DFT results

rev-vdW-DF2 gives the band of the Si-O stretch of OH bonded to Hf and Si (mixed with the torsion of OH bonded to Si; 2 modes per cell) at the reacting site before the step Hf-O-H* + InMe3 → Hf-O-InMe2* + CH4 (earlier: HfCl4 binds at O-H and loses Cl as HCl, then H2O replaces the grafted group's Cl with OH, releasing HCl (three times)) on α-cristobalite SiO2(101) with 4.9 single silanols per nm² (1.6 nm² cell) (remark: such values missed their lab check in r2SCAN+rVV10) an intensity-weighted ⟨ν̃_harm⟩ of 821 cm⁻¹.
r2SCAN+rVV10 predicts that the band of the N-C stretch of CH3 bonded to N (mixed with the N-C stretch of CH2 bonded to C and N; C-C stretch of CH3 bonded to C; the higher in wavenumber of 2 such; one mode per cell) at the reacting site before the step N-Hf(NH2)(NEtMe)2* + NH3 → N-Hf(NH2)2(NEtMe)* + HNEtMe (earlier: Hf(NEtMe)4 binds at N-H and loses NEtMe as HNEtMe, then NH3 replaces the grafted group's NEtMe with NH2, releasing HNEtMe) on β-Si3N4(0001) with 6.0 NH2 and 6.0 NH per nm² (1.5 nm² cell) (remark: such values missed their lab check in r2SCAN+rVV10) has an ω_harm of 1134 cm⁻¹.
r2SCAN gives C on O's site next to Y on Zr's site in HfZrO4 in Pc (polar orthorhombic phase, Hf and Zr in alternate (001) planes, charge -1, at a 4-fold site of O, C1 symmetry, local vibrational mode: the only one, an asymmetric Hf-C-Zr stretch) (remark: its lab check passed, but had no case like this) a harmonic vibrational wavenumber of 850 cm⁻¹ and a vibrational frequency in the harmonic approximation with the defect's C labelled as ¹³C rather than ¹²C of 822 cm⁻¹.
rev-vdW-DF2 predicts that the band of the rock of CH2 bonded to C and three Mo (one mode per cell) at the reacting site before the step Et* → CH2=CH2* + H* (earlier: Et is adsorbed alone) on clean Mo(110) (simulation cell of 1.1 nm²) (remark: such values missed their lab check in r2SCAN+rVV10) has an ω_harm of 628 cm⁻¹.
RPBE gives the indium–phosphorus complex (InGe–PGe) in Ge (at the measured lattice, charge 0, C3v symmetry, local vibrational mode: the 2nd highest of 2) a harmonic wavenumber for a supercell of 64 lattice sites with single-k-point sampling of 339 cm⁻¹.
PBEsol predicts that the band of the C-C stretch of CH bonded to two C and Ru (mixed with the bend of CH bonded to two C and Ru; the lower in wavenumber of 2 such; 2 modes per cell) at the reacting site after the step O-H* + Ru(EtCp)2 → O-Ru(EtCp)* + EtCpH on hydroxylated α-Al2O3(0001) (15.3 bridging OH/nm²) (simulation cell of 1.4 nm²) (remark: such values missed their lab check in r2SCAN+rVV10; the product may have lower forms) has an intensity-weighted ⟨ν̃_harm⟩ of 1361 cm⁻¹.
PBEsol predicts that the band of the Al-O stretch of O bonded to Al and Hf (mixed with the Hf-O stretch of O bonded to Al and Hf; one mode per cell) at the reacting site after the step O-H* + HfCl4 → O-HfCl3* + HCl on AlN(10-10), with one OH on each top Al and one H on each top N (0.9 nm² cell) (remark: the product may have lower forms) has an ω_harm of 900 cm⁻¹.
rev-vdW-DF2 predicts that the band of the skeletal bend at CH bonded to two C and Ru (mixed with the antisymmetric Ru-C stretch of CH bonded to two C and Ru; the lower in wavenumber of 2 such; 2 modes per cell) at the reacting site after the step RuCp2 → Ru(C5H5)* + C5H5* on bare Ir(111) (1.0 nm² cell) (remark: such values missed their lab check in r2SCAN+rVV10; the product may have lower forms) has an intensity-weighted ⟨ν̃_harm⟩ of 557 cm⁻¹.
HSE06 at r2SCAN's lattice predicts that oxygen at the arsenic position (OAs) in AlAs (charge +1, C3v symmetry, local vibrational mode: the 2nd highest of 5) (remark: the structure may be metastable in r2SCAN; may lie within the host's longitudinal optical band) has a harmonic wavenumber for a supercell of 64 lattice sites with single-k-point sampling of 414 cm⁻¹.
PBEsol gives the band of the antisymmetric N-H stretch of weakly hydrogen-bonded NH2 bonded to Ga (4 modes per cell) at the reacting site before the step N-H* + HfCl4 → N-HfCl3* + HCl on GaN(10-10) surface with each top-layer Ga capped by one NH2 and each top-layer N by one H (simulation cell of 1.0 nm²) an intensity-weighted ⟨ν̃_harm⟩ of 3434 cm⁻¹.
rev-vdW-DF2 gives the band of the twist of BH2 bonded to two Ge (mixed with the wag of H bonded to B and Ge; one mode per cell) at the reacting site after the step B2H6(g) → BH3* + BH3(g) (at two bonded surface atoms (bare Ge and bare Ge)) on Si(110) slab with H atoms on the remaining surface sites (simulation cell of 1.3 nm²) (remark: the product may have lower forms) an ω_harm of 945 cm⁻¹.
HSE06 at r2SCAN's lattice predicts that magnesium at the silicon position next to vanadium at the silicon position in 4H-SiC (4H polytype, charge +1, Cs symmetry, local vibrational mode: the 2nd highest of 4, mostly of atoms other than the defect's Mg, in a phonon gap) (remark: its lab check passed, but had no case like this) has a harmonic vibrational wavenumber of 660 cm⁻¹.